Simulation summary

| Formula | Symmetry | System | Theory | Remark | Result |
|---|---|---|---|---|---|
| clean ruthenium (0001) surface | - | reaction Ru(dmbd)(CO)3 → Ru(dmbd)(CO)2* + CO* (Ru(dmbd)(CO)3 = tricarbonyl(2,3-dimethylbutadiene)ruthenium) at a full inhibitor layer of (dimethylamino)trimethylsilane (bound by SiMe3(NMe2) → SiC5H14N* + ½ H2; 1.9 per nm²), in-plane cell area 1.57 nm², pressure of the gas 10 Pa | transition-state theory on rev-vdW-DF2//r2SCAN+rVV10 | not checked against measurements; from a constrained structure, not a true saddle; the inhibitors move aside, over an unknown barrier; the rate leaves out the wait in a deeper state, so may be far too fast; the top may be a constrained point on the way into the layer; with estimated vibrations | log10 of the forward rate constant from the adsorbed state (s⁻¹) at 250 °C -2.1 |
| amorphous Al2O3 with 7.2 OH/nm² | - | reaction Ru(tmm)(CO)3 → Ru(tmm)(CO)2* + CO (Ru(tmm)(CO)3 = tricarbonyl(trimethylenemethane)ruthenium) at a full inhibitor layer of acetylacetone (enol) (bound by Hacac + OH* → C5H7O2* + H2O; 3.6 per nm²), less one molecule per cell,, surface cell area 1.11 nm² | rev-vdW-DF2//r2SCAN+rVV10 | not checked against measurements; one patch of a glass that a learned potential made; the slab has a lower form | final-state energy with products adsorbed, relative to reactants at infinite separation 1.75 eV; reaction energy from the separated reactants to the separated products 1.76 eV |
| AbA BaB AcA CbC BcB polytype of 5-layer WS2 | - | anion positions in capital letters, lowest atomic plane first | DFT-LDA | not checked against measurements; the LDA lacks long-range dispersion | interlayer binding energy per unit area per interface 12.39 meV Å⁻² |
| the reaction MoO2F2* + AlH3* → AlH3F* + MoO2F* on Mo(110) | - | - | rev-vdW-DF2 | this method missed its lab check; a much lower path may exist; DFT didn't follow the whole path; a reactant or product has no intact minimum | transition-state energy relative to the separately adsorbed reactants 1.22 eV |
| gaseous LaCl2(OMe) | - | name: dichloro(methoxo)lanthanum | ωB97X-D3(BJ) | - | q_Hirshfeld(La) 1.02 e; Hirshfeld partial charge on each chlorine atom -0.36 e; q_Hirshfeld(OMe) -0.30 e |
| aminated m-HfO2(001) (3.8 μ-NH2 nm⁻², 3.8 μ-OH nm⁻²) | - | surface O atom (bonded to 4 Hf; 2.9 Å below the surface's top heavy atom; one of 8 alike) | r2SCAN ΔSCF on r2SCAN+rVV10 geometries | its lab check passed, but had no case like this; the surface is metastable, as it has a lower form | E_B(O 1s) (E_vac = 0, calibrated to one experimental line) 535.05 eV; O 1s core-level shift with respect to the substrate line 0.34 eV; O 1s initial-state shift vs. the substrate line 0.25 eV; relaxation contribution to the O 1s chemical shift with respect to the substrate peak 0.09 eV |
| CO adsorbed on bare Si0.5Ge0.5(100), with buckled dimers (p(2×2)) | - | coverage 0.82 per nm², intact | r2SCAN+rVV10 | this method missed its lab check; one random arrangement of the alloy | adsorption energy E_ads (negative = exothermic) -1.13 eV |
| isolated neutral Mg–Hf atom pair | - | zero of energy at infinitely separated atoms, lowest electronic state obtained | scalar-relativistic r2SCAN | not checked against measurements; lacks spin-orbit coupling, which matters here | interaction energy at a separation of 2.6 Å -0.123 eV; interaction energy at a separation of 2.8 Å -0.365 eV |
| wurtzite gallium nitride | No. 186 | scandium-vacancy pair (Sc_Ga–V_Ga), overall spin moment 2 μB when the defect charge is -1, 1 μB when it is -2 | r²SCAN | from an extrapolated curve; such barriers missed their lab check, and real ones can be far lower | classical activation energy for hole capture at charge -2, from the CC diagram 0.81 eV |
| B3 aluminum arsenide | - | molybdenum substitutional on aluminum (Mo_Al), defect density 1e20 cm-3, +1 charge state, 2 unpaired spins, electron-phonon scattering not included | PBEsol (partly with r2SCAN force constants) + T-matrix and Boltzmann transport | the same calculation in r2SCAN missed its lab check on dopants that give free carriers; the defect's scattering is probably a little low; leaves out scattering by the defect's spin or reorientation | lattice thermal conductivity (T = 300 K, boundary mean free path Λ_b = 20 nm) 6.16 W/(m·K); lattice thermal conductivity (T = 300 K, boundary mean free path Λ_b = 100 nm) 12.3 W/(m·K); lattice thermal conductivity (T = 300 K, boundary mean free path Λ_b = 1000 nm) 22.0 W/(m·K) |
| reduced-density amorphous InGaZnO4 (ρ = 5.24 g cm⁻³) | - | Ga atom (neighbours O at 1.81, 1.82 and 1.85 Å; nearest metal Ga at 3.12 Å; 1.74 Å from the defect) with the most spin in its sphere at an O vacancy (charge +1; the missing O was bonded to 2 Ga and 2 Zn; nearest metals Ga at 1.7 Å, Ga at 1.9 Å, Zn at 2.5 Å, Zn at 3.3 Å and Zn at 3.7 Å) | LAK on r2SCAN geometries | not checked against measurements; a learned potential made the glass; the isotropic part lacks core polarization; this form is never the stable one in HSE06 | ⁶⁹Ga isotropic hyperfine coupling constant 1008 MHz; ⁶⁹Ga principal hyperfine coupling (smallest in magnitude) 949 MHz; intermediate-magnitude principal component of the gallium-69 hyperfine interaction 952 MHz; ⁶⁹Ga HFC tensor principal value of greatest magnitude 1122 MHz |
| clean copper (111) surface | - | reaction C5H9O2* + H2 → tBuCOOH + H* at a full inhibitor layer of pivalic acid (bound by tBuCOOH → C5H9O2* + ½ H2; 3.4 per nm²), surface cell area 1.48 nm² | r2SCAN+rVV10 | - | d_TS(H–O) of the bond formed in the reaction 1.21 Å; transition-state distance of the cleaved H-H bond 1.06 Å; O-Cu interatomic distance at the TS geometry (shorter of two bonds broken in the reaction) 2.09 Å; longer of the two scissile O–Cu bond lengths in the TS geometry 2.13 Å; lower bound on the saddle-point imaginary frequency 1126 cm^-1; zero-point vibrational energy (ZPVE) correction to the transition-state energy vs separated reactants 0.05 eV |